Formula  Symmetry  Theory  Result  lab value
NaLi2Cu2O4  C2/m  r2SCAN shifted to the HSE06 gap  n (λ = 589 nm, E at 47° to c) 1.82; n(589 nm) at 38° from the a axis 3.48; principal refractive index at 589 nm (33° from b) 4.24  -
tetragonal HgAgLiI4  I-4  r2SCAN shifted to the HSE06 gap with spin–orbit coupling  no(589 nm) 2.33; refractive index n in the crystallographic c direction at λ = 589 nm 2.35  -
monoclinic WLu2O6  C2/c  r2SCAN shifted to the HSE06 gap  index of refraction for b-polarized light (589 nm) 2.10; refractive index n in the crystallographic c direction at λ = 589 nm 2.15; n(589 nm) for E ⊥ bc 2.19  -
triclinic C16H14N4  P-1  r2SCAN+rVV10 shifted to the HSE06 gap  n(589 nm) at 29° from the a axis 1.70; principal refractive index at 589 nm (43° from b) 1.91; n (λ = 589 nm, E at 8° to c) 2.29  -
monoclinic Ga4InAgTe8  C2  r2SCAN+rVV10 shifted to the HSE06 gap  n(589 nm) at 23° from the a axis 3.76; n (λ = 589 nm, E at 23° to c) 3.79; index of refraction for b-polarized light (589 nm) 3.87  -
La2Te4O11  C2/c  r2SCAN shifted to the HSE06 gap  n (λ = 589 nm, E at 47° to c) 1.97; index of refraction for b-polarized light (589 nm) 2.11; n(589 nm) at 31° from the a axis 2.21  -
trigonal HfK2Sb2O6  P-3m1  r2SCAN+rVV10 shifted to the HSE06 gap  no(589 nm) 1.96; refractive index n in the crystallographic c direction at λ = 589 nm 1.87  -
monoclinic ordered Ta0.5Nb0.5S2  Pm  r2SCAN+rVV10 shifted to the HSE06 gap  refractive index approximately perpendicular to (001) at a wavelength of 589 nm 2.50; n(589 nm) at 4° from the a axis 2.88; index of refraction for b-polarized light (589 nm) 3.11  -
tetragonal Sr4GeTe5  I4  r2SCAN+rVV10 shifted to the HSE06 gap  no(589 nm) 2.97; refractive index n in the crystallographic c direction at λ = 589 nm 2.82  -
monoclinic PuSrRb2O4  P2/m  r2SCAN shifted to the HSE06 gap  n (λ = 589 nm, E at 41° to c) 1.78; index of refraction for b-polarized light (589 nm) 1.88; n(589 nm) at 23° from the a axis 1.92  -
triclinic AuCaF5  P-1  r2SCAN shifted to the HSE06 gap  n(589 nm) at 52° from the a axis 1.42; n (λ = 589 nm, E at 41° to c) 1.61; n(589 nm) at 45° from the a axis 1.63  -
tetragonal ZnK2GeTe4  I-42m  r2SCAN+rVV10 shifted to the HSE06 gap  no(589 nm) 3.20; refractive index n in the crystallographic c direction at λ = 589 nm 3.71  -
α-MgCl2  R-3m  r2SCAN+rVV10 shifted to the HSE06 gap  no(589 nm) 1.74; refractive index n in the crystallographic c direction at λ = 589 nm 1.71  refractive index 1.675 (chloromagnesite, at 589 nm, in the basal plane), refractive index 1.59 (chloromagnesite, at 589 nm, along c)
tetragonal HgTl4Cl4  I4/m  r2SCAN+rVV10 shifted to the HSE06 gap  no(589 nm) 2.46; refractive index n in the crystallographic c direction at λ = 589 nm 2.18  -
monoclinic Bi2O2Se  C2/c  r2SCAN+rVV10 shifted to the HSE06 gap  index of refraction for b-polarized light (589 nm) 3.59; n(589 nm) for E ⊥ bc 3.60; refractive index n in the crystallographic c direction at λ = 589 nm 4.19  -
monoclinic UScCa2S6  P21/c  r2SCAN shifted to the HSE06 gap  refractive index n along [100] at λ = 589 nm 2.64; index of refraction for b-polarized light (589 nm) 2.68; n(589 nm, E ⊥ ab) 2.70  -
monoclinic K2PdS4C4N4  P21/c  r2SCAN shifted to the HSE06 gap  RI at 589 nm (almost normal to the bc plane) 1.78; index of refraction for b-polarized light (589 nm) 1.89; n (λ = 589 nm, E at 3° to c) 2.37  -
monoclinic Bi3AgO6  P21/c  r2SCAN shifted to the HSE06 gap  n(589 nm) for E ⊥ bc 2.74; refractive index n in the crystallographic c direction at λ = 589 nm 2.80; index of refraction for b-polarized light (589 nm) 2.93  -
triclinic SbH3SO4F6  P-1  r2SCAN+rVV10 shifted to the HSE06 gap  principal refractive index at 589 nm (30° from b) 1.47; n (λ = 589 nm, E at 34° to c) 1.48; n(589 nm) at 10° from the a axis 1.51  -
rhombohedral SrSiF  R-3m  r2SCAN shifted to the HSE06 gap  no(589 nm) 3.81; refractive index n in the crystallographic c direction at λ = 589 nm 3.50  -
orthorhombic YCeLiS4  Imma  r2SCAN+rVV10 shifted to the HSE06 gap  refractive index n along [100] at λ = 589 nm 2.53; index of refraction for b-polarized light (589 nm) 2.68; refractive index n in the crystallographic c direction at λ = 589 nm 2.68  -
triclinic C14H10N2O2  P-1  r2SCAN+rVV10 shifted to the HSE06 gap  n(589 nm) at 37° from the a axis 1.60; principal refractive index at 589 nm (10° from b) 1.98; n(589 nm) at 54° from the a axis 3.07  -
monoclinic Rb2PtSe2O6  C2/m  r2SCAN+rVV10 shifted to the HSE06 gap  n (λ = 589 nm, E at 47° to c) 1.82; n(589 nm) at 11° from the a axis 1.87; index of refraction for b-polarized light (589 nm) 2.03  -
tetragonal FeAgTlBr4  I-4  r2SCAN+U+rVV10 shifted to the HSE06 gap  no(589 nm) 2.03; refractive index n in the crystallographic c direction at λ = 589 nm 1.88  -